## Na$_{2}$AgP (P6$_{3}$/mmc)
hybrid DFT (HSE06) results
formation enthalpy: -0.3 eV per atom

## LaFe$_{2}$Ga$_{2}$ (I4/mmm)
DFT (PBE) results
formation enthalpy: -0.2 eV per atom

## CsLaO2 (P63/mmc)
r²SCAN+rVV10 results
formation enthalpy: -2.9 eV per atom

## Ruddlesden–Popper La$_{4}$Co$_{3}$O$_{10}$ (I4/mmm)
r²SCAN+U results
formation enthalpy: -2.7 eV per atom

## KYF$_{4}$ (I4$_{1}$/amd)
DFT (PBE) results
formation enthalpy: -3.7 eV per atom

## MgCrO4 (Cmcm)
r²SCAN+U results
formation enthalpy: -2.2 eV per atom
measured: MgCrO4 (phase not stated): formation enthalpy -318.3 kcal/mol, or -2.3 eV/atom

## Cs3NiO2(O2) (P-1)
r²SCAN+U results
formation enthalpy: -1.2 eV per atom

## Sc$_{2}$CrGa$_{3}$ (P6$_{3}$/mmc)
DFT (r2SCAN) results
formation enthalpy: -0.5 eV per atom